DFT results

According to rev-vdW-DF2, the molybdenum gallium boride Mo3Ga2B2 [Immm, no. 71] (remark: doubtful: it includes the strain energy of another functional's geometry) has a formation energy per atom of 0.14 eV/atom.

According to r2SCAN, the (111) facet of Te (tellurium) [Pm-3m, no. 221] (9.1 Å film) (remark: doubtful) has a DOS within ~0.2 eV of E_F of 0.695 states/eV per atom.

At the HISS level, neutral V_Y (14-fold site) in Y-Ru-Ni compound Y3Ru2Ni [P4/mmm, no. 123] (24-atom cell) shows a DOS within ~0.4 eV of E_F of 0.464 states/eV per atom.

According to PBEsol+U+SOC, CrPO5 [P4/n] has a magnetic moment of 0.14 μ_B/atom.

At the vdW-DF-C09 level, a (100) film of RuCoNiAl (about 7 Å thick) shows an E_vac − E_F of 4.49 eV.

According to HSE06, the (100) facet of hafnium silicide Hf3Si [I-4, no. 82] (10.8 Å film) has a DOS within ~0.2 eV of E_F of 0.552 states/eV per atom.

At the HSE06+D3(BJ) level, a sheet of Zr3VSe8 [R-3m] (2 layers) (remark: doubtful: the run may have ended in a false, metastable or unconverged electronic or spin state) shows a magnetic moment of 0.12 μ_B/atom.

According to r2SCAN, neutral Rh_Ti in Ti-Ir-Rh-Ga compound TiIrRhGa [I-4m2, no. 119] (32-atom cell) has a mean radial displacement of the defect's first coordination shell (positive outward) of -0.013 Å and a greatest distance moved by any host atom of 0.098 Å.

At the HSE06 level, the (11-20) facet of Sr3Bi2 (tristrontium dibismuthide) [P-3m1, no. 164] (5.6 Å film) shows a calculated minimum direct energy gap of 0.802 eV.

According to MACE-MPA-0 (machine-learned potential), Be_Al in CuAl2O4 (copper(II) aluminate) [I41/amd, no. 141] (1 in 8) has a ΔE_sub of 3.31 eV.

According to r2SCAN, Mo_Sn in NiAs-type SnCu (1 in 16) has a DOS within ~0.4 eV of E_F of 0.356 states/eV per atom, a spin polarization P close to the Fermi level of 0.75 %, a total spin magnetic moment of the cell of 2.987 Bohr magnetons and a largest atomic spin magnetic moment of 2.451 Bohr magnetons.

At the LDA level, a neutral In vacancy (site 5 of 7) in In7GaSe6S2 [P1] (32-atom cell, from the pure elements) (remark: doubtful: it includes the strain energy of another functional's geometry) shows a formation energy E_f of 2.32 eV.

According to PET-OMat-S (machine-learned potential), the (11-20) facet of AgInSe2 (silver indium diselenide) [P3m1, no. 156] (8.6 Å film) has a specific surface energy of 0.13 J m⁻².

At the DSH level, CsAsS3 [Immm, no. 71] shows a calculated energy band gap of 3.93 eV.

According to PET-OMat-S (machine-learned potential), the Mg-Zr-Al compound MgZrAl [P-62m, no. 189] has a mean atomic volume of 20.1 Å³/atom.

At the r2SCAN level, Lu_Hf in hafnium titanium fluoride HfTiF6 [Fm-3m, no. 225] (1 in 4) shows a spin polarization P close to the Fermi level of 99.99 %, a total spin magnetic moment of the cell of 7 Bohr magnetons and a largest atomic spin magnetic moment of 1.461 Bohr magnetons.

At the LDA (VWN) level, the (001) surface of VNiGe [Pnma] (3.5 Å film) (remark: doubtful: it includes the strain energy of another functional's geometry) shows a specific surface energy of 2.15 J m⁻².

According to r2SCAN, neutral V_S (site 4 of 10) in tantalum niobium molybdenum sulfide Ta3NbMoS10 [R3m, no. 160] (45-atom cell, from the pure elements) (remark: doubtful: it includes the strain energy of another functional's geometry) has a formation energy E_f of 2.67 eV.

At the r2SCAN level, the (010) facet of thallium copper titanium telluride TlCuTiTe3 [P21/m, no. 11] (7.8 Å film) shows a valence band maximum below the vacuum level of 5.05 eV.

According to HSE06, neutral Sb_i in barium indium antimonide BaIn4Sb2 [C2/m, no. 12] (28-atom cell) has a DOS within ~0.4 eV of E_F of 0.293 states/eV per atom.

At the PBEsol level, the (10-10) facet of silver chromium oxide Ag2CrO2 [P-3m1, no. 164] (10.1 Å film) shows a specific surface energy of 1.13 J m⁻².

According to PBEsol, a vanadium atom occupying a silver lattice site in α-silver gallate (1 in 7) (remark: doubtful: differences from other cells or methods may come from unequal k-meshes, smearings or other settings) has a largest atomic spin magnetic moment of 1.445 Bohr magnetons.

According to PBEsol, YScPd [Pnma] has a Θ_D (elastic) of 235.3 K.

According to r2SCAN, Zr_Hf in hafnium aluminum germanide Hf2AlGe4 [P-4m2, no. 115] (1 in 8) has a ΔE_sub of -0.39 eV.

According to PET-MAD-S 1.6 (machine-learned potential), Ga substituting for In in RaIn2P2 [P63/mmc] (1 in 12) has a ΔE_sub of 0.19 eV.

At the r2SCAN level, the (100) facet of W-Pt-Cu compound WPtCu [P4/nmm, no. 129] (4.1 Å film) shows an average nearest-neighbor distance of 2.504 Å, a slab thickness between the outermost nuclei of 3.161 Å and a shortest nearest-neighbor distance of 2.320 Å.

At the MACE-MPA-0 (machine-learned potential) level, a neutral Si vacancy (next to 4 Ge) in SnGeSi [I-4m2] (30-atom cell, from the pure elements) shows a formation energy E_f of 1.30 eV.

At the LDA level, neutral V_Zr (site 1 of 2) in zirconium niobium tungsten carbide Zr2Nb2WC5 [Cm, no. 8] (30-atom cell) shows a DOS within ~0.4 eV of E_F of 0.297 states/eV per atom.

According to PET-OMat-S (machine-learned potential), a neutral Si vacancy (9-fold site) in La2PtSi2 [C2/m] (30-atom cell, from the pure elements) has a formation energy E_f of 2.02 eV.

According to PBEsol, the cesium thallium iodide CsTl4I5 [Immm, no. 71] (remark: without LO-TO splitting) has a highest phonon wavenumber at q = 0 (without LO–TO splitting) of 114 cm^-1.

At the r²SCAN+SOC level, the Ca-La-Pt compound Ca3LaPt8 [P1, no. 1] shows a DOS within ~0.4 eV of E_F of 0.566 states/eV per atom.

According to PBEsol, the (001) facet of lakargiite (calcium zirconium oxide) (11.1 Å film) has a conduction band minimum below the vacuum level of 2.02 eV.